First-principles data

Al₃IrTi₂ [#166] by PBEsol+SOC => density of states within about 0.2 eV of the Fermi level 0.794 states/eV per atom